r²SCAN run on orthorhombic Cs4H10Mg3 [Cmce] finished: mean phonon frequency (Cs) = 59 cm-1, mean phonon frequency (Mg) = 237 cm-1, mean phonon frequency (H) = 816 cm-1